{"compound": "amorphous Si42C10O64 cell representing H-free SiOC with 9 at.% C", "system": "one Xe atom, at one cell's bottleneck, in a ring of 7 Si and 7 O atoms, centred 2.31 Å from the nearest atom of the undisturbed glass, closest contact Xe to O 2.70 Å", "method": "PBE0-D3(BJ) on r2SCAN+rVV10 geometries", "remark": "not checked against measurements; the glass is a bond-switching model", "activation energy for permeation, from the gas phase to the top of the easiest path through the glass [eV]": 2.53, "migration barrier from the lowest-energy site to the highest saddle point on the most favorable path through the glass [eV]": 3.02}
{"compound": "a free-standing (100) film of 6 cation layers cut from polar orthorhombic (Pca21) Hf0.5Zr0.5O2", "system": "polar axis c, Hf and Zr in alternate planes, with 1 × (3 O replaced by 2 N) on each face per 26 Å² cell", "method": "one-shot HSE06 on r2SCAN+rVV10 orbitals and geometries", "remark": "this method missed its lab check; the k-mesh can miss a band edge", "bulk-referenced IP on the positive side of the polarization [eV]": 8.66, "bulk-referenced IP on the negative side of the polarization [eV]": 8.92}
{"compound": "wet chemical oxidation of the Ge-Si bond in SiGe (cluster model GeH(SiH3)F-SiH3) by HO2⁻ in water", "system": "3 further explicit waters, etchant at 1 mol/L, multistep oxidation", "method": "r2SCAN-D4/SMD//B3LYP-D4", "remark": "this method missed its lab check; the vibrations don't confirm a saddle", "Gibbs energy of the second transition state relative to the separated reactants (Si-O forms and Ge-O breaks, 25 °C) [kJ/mol]": 18.7}
{"compound": "isolated Ir_ad on Rh(111) (biaxial tension, ε = 1.5%)", "method": "r2SCAN+rVV10", "remark": "not checked against measurements; functionals disagree on its spin; the slab's magnetism may be an artefact", "Ed (hopping, easiest direction) [eV]": 0.228}
{"compound": "tetragonal hafnium silicate", "space_group": "I41/amd, no. 141", "system": "O vacancy, charge +1, spin 1/2, about Cs symmetry, nucleus: O with 1 Si at 1.61 Å and 2 Hf at 2.13 to 2.29 Å, 1.61 Å from the atom with the most spin, mean of 2 alike", "method": "PBEsol on HSE06 geometries", "remark": "this charge is never the stable one", "Fermi contact hyperfine coupling a_iso of ¹⁷O [MHz]": -26.2, "A_dip(¹⁷O) (A∥ = A_iso + 2A_dip) [MHz]": -8.96, "e²qQ/h for ¹⁷O [MHz]": -2.88, "Voronoi spin population of the atom [electrons]": 0.055}
{"compound": "perovskite polymorph of CaTiO3", "system": "(001) film at -3% biaxial strain, space group Pm, pseudocubic axes a ≤ b", "method": "DFT (PBEsol)", "remark": "not checked against measurements", "unit cell parameter a [Å]": 3.690, "b-axis lattice constant [Å]": 3.690, "unit-cell dimension c [Å]": 3.941, "V/Z [Å^3]": 53.63, "average cation–anion–cation bond angle between linked octahedra [°]": 151.9, "greatest deviation of any interaxial angle from 90° [°]": 1.0}
{"compound": "amorphous Al2O3 with 7.2 OH per nm²", "system": "reaction OH* + Hhfac → hfac* + H2O (Hhfac = hexafluoroacetylacetone (enol)), 1.11 nm² cell", "method": "r2SCAN+rVV10", "remark": "one patch of a glass that a learned potential made; the slab has a lower form", "bond distance of the new Al-O bond in the final state [Å]": 1.83}
{"compound": "diamond-cubic Ge", "space_group": "Fd-3m", "system": "S on Ge's site, charge +1, 1 unpaired electron, no free-carrier scattering, 1e20 defects/cm³", "method": "PBEsol (partly with r2SCAN force constants) + T-matrix and Boltzmann transport", "remark": "the same calculation in r2SCAN missed its lab check on dopants that give free carriers; leaves out scattering by the defect's spin or reorientation; from a small supercell, whose images affect the defect strongly; the host's gap nearly or wholly closes in this functional; sensitive to a small gap between the defect's levels", "loss of lattice thermal conductivity (LTC) at room temperature [%]": 34, "Δ(1/κ) at room temperature [m K/kW]": 11}
{"compound": "a single F adatom on Pd(111)", "method": "transition-state theory on RPBE with PBEsol's prefactor", "remark": "the same calculation in r2SCAN+rVV10 missed its lab check on barriers; the slab's magnetism may be an artefact; only a scale, as the barrier is under 3 kT", "jump rate per path along the easiest diffusion direction at 250 °C [s⁻¹]": 4.8e+11, "jump rate per path along the easiest diffusion direction at 400 °C [s⁻¹]": 9.1e+11}
{"compound": "CH3CH2CH3* → CH3CH2CH2* + H* on Ru(10-15)", "method": "r2SCAN+rVV10//rev-vdW-DF2", "remark": "the same calculation in rev-vdW-DF2 missed its lab check", "activation energy (Ea) relative to the adsorbed reactant state [eV]": 0.50, "apparent activation energy relative to the gas-phase reactant [eV]": -0.42}
{"compound": "a-InZnO (In:Zn = 1:5)", "system": "O atom (bonded to 1 In and 3 Zn at 1.92 to 2.25 Å) (the higher in coupling of 2 such), defect-free, quenched sample 1", "method": "r2SCAN with semicore states", "remark": "such values missed their lab check; a learned potential made the glass", "¹⁷O quadrupolar coupling constant C_Q [MHz]": -1.59}
{"compound": "dissociative (e,2e) reaction of gas-phase ZrI3 leading to neutral ZrI2 and the I⁺ ion", "method": "r2SCAN-D4//ωB97X-D3(BJ)", "remark": "not checked against measurements; includes a large, rough spin-orbit shift", "thermochemical threshold at 0 K [eV]": 14.12}